Calculated properties

According to r2SCAN, orthorhombic Ba3 Pt2 Zn1 (Pnma, No. 62) has a magnetic moment per atom of 0.0 Bohr magnetons per atom. According to r2SCAN, the (001) facet of zinc-blende cadmium selenide (F-43m, No. 216) has an ionisation energy of 5.8 eV. Experiment gives CdSe (P63mc) an ionisation energy of 6.65 eV.